DFT results

TaMoCo5Ru [P4/mmm] was studied in MACE-MPA-0 (machine-learned potential), where its shear modulus (VRH average) equals 121.6 GPa, its aggregate Young's modulus Y (VRH) equals 312.6 GPa, its elastic modulus C11 equals 355.6 GPa, its elastic modulus C12 equals 192.4 GPa, its elastic modulus C13 equals 179.5 GPa and its elastic modulus C33 equals 372.5 GPa.
Lu3Zn4Si2 [P-62m] was studied in PET-OMAD-S (machine-learned potential), where its shear modulus (VRH average) equals 57.57 GPa, its aggregate Young's modulus Y (VRH) equals 142.9 GPa, its elastic modulus C11 equals 151.7 GPa, its elastic modulus C12 equals 52.30 GPa, its elastic modulus C13 equals 65.35 GPa and its elastic modulus C33 equals 159.2 GPa.
Within PET-OMat-S (machine-learned potential), MnB2SiO6 [R-3] is found to have a shear modulus (VRH average) of 84.34 GPa, an aggregate Young's modulus Y (VRH) of 214.9 GPa, an elastic modulus C11 of 383.3 GPa, an elastic modulus C12 of 102.9 GPa, an elastic modulus C13 of 82.00 GPa and an elastic modulus C33 of 200.1 GPa.
GaAl4N2As3 [I-4m2] was studied in PBEsol, where its shear modulus (VRH average) equals 46.33 GPa, its aggregate Young's modulus Y (VRH) equals 120.5 GPa, its elastic modulus C11 equals 165.2 GPa, its elastic modulus C12 equals 78.20 GPa, its elastic modulus C13 equals 81.24 GPa and its elastic modulus C33 equals 113.2 GPa.
Within PET-OMat-S (machine-learned potential), Fe7Sn [I4/mmm] is found to have a shear modulus (VRH average) of 59.35 GPa, an aggregate Young's modulus Y (VRH) of 153.8 GPa, an elastic modulus C11 of 221.3 GPa, an elastic modulus C12 of 48.20 GPa, an elastic modulus C13 of 109.2 GPa and an elastic modulus C33 of 153.2 GPa.
Mg4ScAlO7 [P63/mmc] was studied in SevenNet-0 (machine-learned potential), where its shear modulus (VRH average) equals 56.81 GPa, its aggregate Young's modulus Y (VRH) equals 149.4 GPa, its elastic modulus C11 equals 215.6 GPa, its elastic modulus C12 equals 108.2 GPa, its elastic modulus C13 equals 81.84 GPa and its elastic modulus C33 equals 237.1 GPa.
SrZn2Te3 [P-3m1] was studied in PET-OMat-S (machine-learned potential), where its shear modulus (VRH average) equals 16.52 GPa, its aggregate Young's modulus Y (VRH) equals 43.90 GPa, its elastic modulus C11 equals 61.73 GPa, its elastic modulus C12 equals 34.14 GPa, its elastic modulus C13 equals 29.62 GPa and its elastic modulus C33 equals 75.47 GPa.
Within PET-OMAD-S (machine-learned potential), K2InScI6 [R3] is found to have a shear modulus (VRH average) of 2.56 GPa, an aggregate Young's modulus Y (VRH) of 7.23 GPa, an elastic modulus C11 of 20.60 GPa, an elastic modulus C12 of 13.84 GPa, an elastic modulus C13 of 10.42 GPa and an elastic modulus C33 of 14.54 GPa.
Mg2ZrRu4Ge [P4/mmm] was studied in MACE-MPA-0 (machine-learned potential), where its shear modulus (VRH average) equals 63.34 GPa, its aggregate Young's modulus Y (VRH) equals 167.5 GPa, its elastic modulus C11 equals 222.7 GPa, its elastic modulus C12 equals 122.6 GPa, its elastic modulus C13 equals 110.8 GPa and its elastic modulus C33 equals 282.5 GPa.
CuZnHgBTe4 [I-4] was studied in PET-OMAD-S (machine-learned potential), where its shear modulus (VRH average) equals 23.60 GPa, its aggregate Young's modulus Y (VRH) equals 62.21 GPa, its elastic modulus C11 equals 79.87 GPa, its elastic modulus C12 equals 49.00 GPa, its elastic modulus C13 equals 46.34 GPa and its elastic modulus C33 equals 71.52 GPa.
Within MACE-MPA-0 (machine-learned potential), Cs2InBiI6 [R-3] is found to have a shear modulus (VRH average) of 5.02 GPa, an aggregate Young's modulus Y (VRH) of 13.13 GPa, a polycrystalline Poisson's ratio ν (Hill average) of 0.308, a vL (polycrystal) of 2.050 km s⁻¹, a polycrystalline transverse sound velocity of 1.079 km s⁻¹ and a Debye temperature from elastic wave velocities of 96.18 K.
Within PET-OMat-S (machine-learned potential), MoPd7Pt [Imm2] is found to have a shear modulus (VRH average) of 73.22 GPa, an aggregate Young's modulus Y (VRH) of 194.5 GPa, a polycrystalline Poisson's ratio ν (Hill average) of 0.328, a vL (polycrystal) of 4.774 km s⁻¹, a polycrystalline transverse sound velocity of 2.414 km s⁻¹ and a Debye temperature from elastic wave velocities of 325.2 K.
Within EAM (force field), PdCoCu4 [Pmmm] is found to have a shear modulus (VRH average) of 41.76 GPa, an aggregate Young's modulus Y (VRH) of 113.2 GPa, a polycrystalline Poisson's ratio ν (Hill average) of 0.356, a vL (polycrystal) of 4.452 km s⁻¹, a polycrystalline transverse sound velocity of 2.106 km s⁻¹ and a Debye temperature from elastic wave velocities of 305.4 K.
Within EAM (force field), TiMo [C2/m] is found to have a shear modulus (VRH average) of 77.12 GPa, an aggregate Young's modulus Y (VRH) of 199.0 GPa, a polycrystalline Poisson's ratio ν (Hill average) of 0.290, a vL (polycrystal) of 6.014 km s⁻¹, a polycrystalline transverse sound velocity of 3.269 km s⁻¹ and a Debye temperature from elastic wave velocities of 426.1 K.
Within PET-OMat-S (machine-learned potential), IrAgNi2Al4 [I4mm] is found to have a shear modulus (VRH average) of 45.64 GPa, an aggregate Young's modulus Y (VRH) of 124.3 GPa, an elastic modulus C11 of 243.0 GPa, an elastic modulus C12 of 71.10 GPa, an elastic modulus C13 of 137.9 GPa and an elastic modulus C33 of 167.8 GPa.
Li2PdAl [F-43m] was studied in PET-OMat-S (machine-learned potential), where its shear modulus (VRH average) equals 28.93 GPa, its aggregate Young's modulus Y (VRH) equals 75.77 GPa, its elastic modulus C11 equals 86.21 GPa, its elastic modulus C12 equals 56.38 GPa, its elastic modulus C44 equals 44.98 GPa and its polycrystalline Poisson's ratio ν (Hill average) equals 0.310.
Within MACE-MPA-0 (machine-learned potential), B7P4Sb3 [R3m] is found to have a shear modulus (VRH average) of 58.96 GPa, an aggregate Young's modulus Y (VRH) of 154.6 GPa, an elastic modulus C11 of 200.6 GPa, an elastic modulus C12 of 87.18 GPa, an elastic modulus C13 of 94.62 GPa and an elastic modulus C33 of 291.4 GPa.
Ru3Pt [Imm2] (fixed Ru3Ni cell) was studied in SevenNet-0 (machine-learned potential), where its shear modulus (VRH average) equals 52.71 GPa, its aggregate Young's modulus Y (VRH) equals 152.0 GPa, its polycrystalline Poisson's ratio ν (Hill average) equals 0.442, its vL (polycrystal) equals 5.706 km s⁻¹, its polycrystalline transverse sound velocity equals 1.837 km s⁻¹ and its Debye temperature from elastic wave velocities equals 263.2 K.
Ir5Pt [Cmmm] was studied in SevenNet-l3i5 (machine-learned potential), where its shear modulus (VRH average) equals 103.7 GPa, its aggregate Young's modulus Y (VRH) equals 281.4 GPa, its polycrystalline Poisson's ratio ν (Hill average) equals 0.357, its vL (polycrystal) equals 4.641 km s⁻¹, its polycrystalline transverse sound velocity equals 2.187 km s⁻¹ and its Debye temperature from elastic wave velocities equals 298.7 K.
Within PET-OMat-S (machine-learned potential), Ru3Cu2Al5 [P2/m] is found to have a shear modulus (VRH average) of 90.54 GPa, an aggregate Young's modulus Y (VRH) of 228.9 GPa, a polycrystalline Poisson's ratio ν (Hill average) of 0.264, a vL (polycrystal) of 6.354 km s⁻¹, a polycrystalline transverse sound velocity of 3.598 km s⁻¹ and a Debye temperature from elastic wave velocities of 501.3 K.
PdCu6Ge [P-6m2] was studied in SevenNet-l3i5 (machine-learned potential), where its shear modulus (VRH average) equals 34.16 GPa, its aggregate Young's modulus Y (VRH) equals 94.99 GPa, its elastic modulus C11 equals 191.3 GPa, its elastic modulus C12 equals 132.5 GPa, its elastic modulus C13 equals 111.2 GPa and its elastic modulus C33 equals 209.1 GPa.
Within MACE-MPA-0 (machine-learned potential), Co2In2Cu [R3m] is found to have a shear modulus (VRH average) of 24.44 GPa, an aggregate Young's modulus Y (VRH) of 67.53 GPa, an elastic modulus C11 of 118.2 GPa, an elastic modulus C12 of 80.14 GPa, an elastic modulus C13 of 75.34 GPa and an elastic modulus C33 of 166.3 GPa.
Ca3Ag2Al [P4/mmm] was studied in PET-OMat-S (machine-learned potential), where its shear modulus (VRH average) equals 18.66 GPa, its aggregate Young's modulus Y (VRH) equals 47.87 GPa, its elastic modulus C11 equals 52.91 GPa, its elastic modulus C12 equals 25.64 GPa, its elastic modulus C13 equals 30.05 GPa and its elastic modulus C33 equals 54.10 GPa.
manganese thiogallate [P-3m1] was studied in r2SCAN+rVV10 (remark: not the ground state), where its shear modulus (VRH average) equals 24.10 GPa, its aggregate Young's modulus Y (VRH) equals 60.97 GPa, its elastic modulus C11 equals 116.2 GPa, its elastic modulus C12 equals 38.14 GPa, its elastic modulus C13 equals 15.98 GPa and its elastic modulus C33 equals 53.12 GPa.